Q: What does r2SCAN give for Re3Si4 (space group I4/mmm, no. 139) (at 16 gigapascals)?
A: The change in volume is -5.074 %.

Task: estimate the HSE06 result for Ru2RhNiAl4 (space group Pmm2, no. 25).
Answer: calculated band gap 0.00 eV

Q: What does B3LYP give for MgCd2Zn3Te6 (space group P3m1)?
A: The volume is 33.4 Å³ per atom.

Q: What does r2SCAN give for TiIr (space group Cmmm, no. 65) (biaxial ε∥ = -0.75%, (001) plane) (remark: without LO-TO splitting)?
A: The highest zone-center phonon is 314 cm⁻¹.

Q: What does BLYP give for LaPbSbO6 (space group P312, no. 149) (at 10 gigapascals)?
A: The static dielectric constant is 15.4.

Q: What does PBEsol give for Ti7MnGe4 (space group C2/m, no. 12)?
A: The lowest optical phonon at the zone centre (negative if imaginary) is 48.37 cm⁻¹.

Q: What does r2SCAN give for La2H2Te2SeS (space group Pm, no. 6) (remark: doubtful)?
A: The electron effective mass is 1.37 electron masses.

Task: estimate the PBEsol+D3(BJ) result for ordered ZnS0.25Se0.25Te0.5 (space group P3m1, no. 156).
Answer: volume 23.5 Å³ per atom

Task: estimate the LDA (VWN) result for RuPt3Ni2 (space group P3m1, no. 156).
Answer: calculated band gap 0.00 eV

Q: What does rVV10 give for P2Se (space group P2_1/m, no. 11) (biaxial ε∥ = +1.5%, (001) plane)?
A: The lowest optical phonon at the zone centre (negative if imaginary) is 58.29 cm⁻¹.

Q: What does r2SCAN give for TiTa2Nb3 (space group P4/mmm, no. 123)?
A: The lowest optical phonon at the zone centre (negative if imaginary) is 52.43 cm⁻¹.

Task: estimate the r2SCAN result for ordered Cd0.2Mg0.8S0.4Se0.6 (space group R3m, no. 160).
Answer: lattice constant a 4.155 Å, lattice constant c 50.82 Å, density 3.347 g/cm³ and mean distance to the nearest neighbour 2.507 Å

Q: What does r2SCAN+SOC give for La3SbBiAs (space group C2/c, no. 15) (at 1 gigapascals)?
A: The density of states within about 0.4 eV of the Fermi level is 0.166 states/eV per atom.

Task: estimate the HSE06 result for RbNa2H3 (space group Immm).
Answer: volume 18.5 Å³ per atom

Q: What does DD-r2SCANH give for RbY2TlS4 (space group P-6m2, no. 187)?
A: The calculated band gap is 3.40 eV.

Task: estimate the PBEsol result for B2Al2NP3 (space group C2, no. 5).
Answer: shear modulus (Hill average) 85.53 GPa, Young's modulus (Hill average) 213.9 GPa, Poisson's ratio (Hill average) 0.250, Vickers hardness (empirical estimate) 12.92 GPa, longitudinal speed of sound in a polycrystal 9.455 km/s and transverse speed of sound in a polycrystal 5.457 km/s